Formula & Symmetry & Case & Functional & Remark & Result \\
\hline
amorphous mixed oxide of indium, gallium and zinc in the atomic proportions 1:3:2 & - & O atom (bonded to 1 Ga and 2 Zn; 2.64 Å from the defect) at an O vacancy with one H 2.2 Å away (charge -1; as H on metal; the missing O was bonded to 3 Ga; the metals nearest to the vacant site are Ga at 1.6 Å, Ga at 1.6 Å, Ga at 2.5 Å, Ga at 3.2 Å and Ga at 3.3 Å) & DFT-r2SCAN & not checked against measurements; a learned potential made the glass; metals trap two of the electrons, and in HSE06 such forms are almost never as stable as charge +1; without the cell's charged background, about 0.2 eV higher per unit of positive charge; with the core hole its sign may differ & initial-state ΔBE(O 1s) vs. the O mean in the defect-free film -0.45 eV; change in the atom's initial-state O 1s binding energy on introducing the defect -0.19 eV \\
H absorbed interstitially just under the (101̄1) surface of Ru & - & most favorable subsurface site in the top 2.15 Å for the most weakly adsorbed atom at a coverage of 15.1 H atoms per nm² (10 per supercell), the rest left on the surface & rev-vdW-DF2 & - & maximum host-atom displacement induced by all H atoms in the cell 0.12 Å; substrate distortion energy E_dist per cell from all hydrogen atoms combined 0.39 eV \\
SiO₂ film on Si₃N₄ & - & O atom (bonded to 2 Si at 1.61 to 1.62 Å with an angle of 130°; 4.6 Å from the defect's centre; 1.6 Å into the amorphous SiO2 from the interface) at an O vacancy (charge 0; 0.2 Å into the amorphous SiO2 from the interface) in a stack & PBEsol ΔSCF on HSE06 geometries & atoms' shifts narrowly missed their lab check; one small model of the interface & O 1s BE shift vs. the same atom without the defect -0.07 eV; initial-state component of the O 1s CLS vs. the same atom in the defect-free cell -0.09 eV; final-state term of ΔEB(O 1s) relative to the same atom in the defect-free model 0.02 eV \\
a parallel bilayer of CdCl2 on HfSe2 sliding from AbC AbC to AbC BcA stacking & - & sites lettered from the bottom, anions in capitals, strained to a common lattice & DFT (LDA) & not checked against measurements; the LDA lacks long-range dispersion & interlayer binding energy (AbC AbC stacking) 8.95 meV/Å² \\
Al(N(CH₃)₃) adsorbed on Al/Ru-terminated RuAl(110) & - & - & optB88-vdW//rev-vdW-DF2 & the same calculation in rev-vdW-DF2 missed its lab check & energy of formation from Al(s), CH₄(g), NH₃(g) and H₂(g) 0.39 eV \\
Mo & Im-3m & N-P pair (interstitial N and P on Mo's site), 108-site supercell, 3.52 Å apart, sharing 2 host neighbours, N beside 6 Mo & PBEsol on rescaled r2SCAN geometries & not checked against measurements; the interaction reaches far, so further shells and periodic images may matter & Eb (positive if bound) 0.130 eV \\
CuAu-I ordered In₀.₅Ga₀.₅As & P4̄m2, #115 & Ta_Ga defect, M_tot = 0 μ_B at q = +2, M_tot = 1 μ_B at q = +1 & DD-r2SCAN & such values missed their lab check & photon energy of vertical emission on electron capture at charge +2, if radiative 0.40 eV; E_abs for electron photoemission to the conduction band from q = +1 (vertical) 0.64 eV; Franck-Condon photoionization energy for hole release from charge +2 0.26 eV \\
hafnium dioxide & Pca2₁, #29 & (Zr_Hf–Zr_Hf) defect complex, charge -1, spin 1/2, about C1 symmetry, nucleus: Zr with 7 O at 2.08 to 2.27 Å, part of the defect and with the most spin & r2SCAN on HSE06 geometries & hardly checked against measurements for such a metal; the electron may be partly the host's own; the orbital term is left out, and may be large; the isotropic part lacks core polarization; in a test radical the isotropic part was over 25% off the all-electron value & ⁹¹Zr anisotropic hyperfine coupling constant b (A∥ = a + 2b) -11.4 MHz \\